Simulation summary

Calculations on Si(NH3)H2I2 [Pmn21] with PBE+D3 yield a volume per atom of 19.4 Å³/atom.
With r2SCAN, we obtain for V$_{5}$S$_{4}$ [I4/m] a bulk modulus K of 136 GPa.
With HSE06 with spin-orbit coupling, we obtain for CsLiMg$_{2}$Bi$_{2}$ [P4/nmm] a difference between the minimum direct gap and the fundamental gap (HSE06+SOC) of 0.05 eV.
With r2SCAN, we obtain for Mn$_{5}$Be$_{7}$ [P$\bar{3}$m1] a maximum magnetic moment on an individual atom of 3.18 μB, a spontaneous magnetization of 0.00 T and a magnitude of the spin polarization at the Fermi level of 0.0 %.
Calculations on RbAgCoF6 [P4/nmm] with HSE06 yield an E$_{g}$^HSE06 of 2.37 eV.
Calculations on Hg2AuS2F [C2] with an optimally tuned hybrid with spin-orbit coupling yield a computed band gap of 2.93 eV.
With r2SCAN+rVV10, we obtain for LaMnNiP2 [P4/nmm] a ρ of 6.08 g/cm^3, an energy relative to competing phases of 53 meV atom⁻¹, a cohesive energy E$_{c}$ of 5.01 eV atom⁻¹ and a total DOS at the Fermi energy of 0.50 per eV per atom.
With r2SCAN, we obtain for PaTaN$_{3}$ [R3c] a formation energy from the elements of -1.56 eV atom⁻¹.
Calculations on Ti$_{3}$B$_{2}$N$_{2}$ [R$\bar{3}$m] with PBE yield a rigidity modulus of 213 GPa and a Young's modulus E of 503 GPa.
Calculations on ScRhIrSi2 [P4/nmm] with r2SCAN yield a net magnetic moment μ of 0.00 μB/atom.
With r2SCAN+U, we obtain for MnAlCrO$_{4}$ [Imma] (remark: the magnetic order is undecided) a maximum magnetic moment on an individual atom of 4.02 μB, a spontaneous magnetization of 0.00 T and an energetic preference for ferromagnetism over the lowest-lying alternative ordering of -27 meV per magnetic atom. In experiments on MnAlCrO4 (spinel, Fd-3m), the saturation moment per atom is 0.179 μB (0 K).
With r2SCAN, we obtain for LiYS2 [R-3m] a ρ of 3.25 g/cm^3, an energy relative to competing phases of -46 meV atom⁻¹ and a cohesive energy E$_{c}$ of 5.02 eV atom⁻¹.